First-principles data

| Crystal | Symmetry | System | Functional | Density of states within about 0.4 eV of the Fermi level [states/eV per atom] |
|---|---|---|---|---|
| Ga6N5P | P3m1 | Va(N) (q = 0) center (site 1 of 5), 36-atom cell | r²SCAN | 0.104 |
| VNbC2 | R-3m | - | LAK | 0.432 |